HSE06 ΔSCF on r2SCAN+rVV10 geometries run on hydroxylated monoclinic HfO2(-111) surface (2.3 terminal OH/nm², 2.3 bridging OH/nm²), Hf atom (in C6H18HfN3; bonded to 3 N, and to 2 O of the surface) of reacted Hf(NMe2)4 (split into C6H18HfN3 (on Hf and O) and C2H7N (with H from the slab, with no bond to the surface)), adsorption density 0.76 nm⁻² (remark: not checked against measurements; other products may be lower; less sure for a transition metal in a compound) finished: Hf 4f7/2 CLS (reference: Hf bonded to 4 N in gas-phase TDMAHf) = 0.38 eV
PBEsol ΔSCF on r2SCAN+rVV10 geometries run on (101) surface of α-cristobalite SiO2 with a single-silanol density of 4.9 nm⁻², Hf atom (in C3H11HfO6Ti; bonded to 4 O, and to 2 O of the surface) of the adsorbed product of the step Hf-O-H* + Ti(OMe)4 → Hf-O-Ti(OMe)3* + MeOH (earlier: HfCl4 binds at O-H and loses Cl as HCl, then H2O replaces the grafted group's Cl with OH, releasing HCl (three times)), adsorption density 0.61 nm⁻² (remark: not checked against measurements; the product may have lower forms; less sure for a transition metal in a compound) finished: Hf 4f7/2 XPS peak shift in binding energy, referenced to Hf with 4 bonded Cl neighbours in HfCl4 vapour = -1.81 eV